DFT results

Calculations on B2CTe in #122 with r2SCAN yield a m_h* (harmonic average over directions) of 0.371 m_e.
Calculations on RbKZn2Sb2 in P-3m1 with TASK yield a m_h* (harmonic average over directions) of 0.151 m_e.
Calculations on NbMo3 in #123 with LDA (remark: doubtful) yield a mean carrier speed at the Fermi energy of 6.888 10⁵ m/s.
Calculations on ZnZr3 in Pmm2 with r2SCAN yield an enthalpy of formation of -0.01 eV/atom.
With PBEsol, we obtain for NaIrS2 in #166 a conduction-band effective mass of 0.35 m_e.
In the lab, CuAlTe2 (I-42d) at ambient pressure shows a band gap of 2.06 eV. Calculations on copper aluminum ditelluride in #122 (at 1.5 GPa) with PBEsol yield a calculated VBM–CBM gap of 1.28 eV.
Calculations on Ba2ZnH6 in #164 with DD-PBE0 yield a calculated minimum direct energy gap of 2.956 eV.
Calculations on Sc4Zr2In2ON in #139 with HSE06 yield a cell volume per atom of 17.7 A^3/atom.
With PBEsol, we obtain for Li3Cu in Fm-3m an enthalpy of formation of 0.05 eV/atom.
Calculations on BeCd2Zn5S8 in #160 with r²SCAN0+SOC yield a calculated minimum direct energy gap of 3.656 eV.
Calculations on MoTi4C5 in #87 with PBEsol yield a DOS within ~0.2 eV of E_F of 0.293 states/eV per atom, a shear modulus (VRH average) of 212.9 GPa, a VRH Young's modulus of 513.5 GPa, an elastic constant C11 of 600.4 GPa, an elastic constant C12 of 145.8 GPa and an elastic constant C13 of 121.4 GPa.
Calculations on Ni7Al in #139 (-1.5% biaxial strain in the (100) plane) with EAM (force field) yield a cell volume per atom of 10.8 A^3/atom.
With PBEsol, we obtain for CoNiZn2 in #123 a bulk modulus K of 181 GPa.
With r2SCAN, we obtain for TiV2Cr in #123 a min. optical phonon freq. at Γ (imag. as negative) of 93.23 cm^-1.
Calculations on V2Co in #69 with RPA@r²SCAN yield an enthalpy of formation of -0.02 eV/atom.
Calculations on WRu in #221 with LDA yield a DOS within ~0.2 eV of E_F of 2.085 states/eV per atom, a mean carrier speed at the Fermi energy of 3.322 10⁵ m/s and a maximum local spin moment of 0.003 μB.